Task: estimate the HSE result for CuPSe [Pnma].
Answer: electronic density of states near the Fermi level (within about 0.4 eV) 0.062 states/eV per atom

Q: What does DFT-LDA give for ScRu₂CoGa₄ [R3̄m, No. 166]?
A: The electronic density of states near the Fermi level (within about 0.4 eV) is 0.442 states/eV per atom.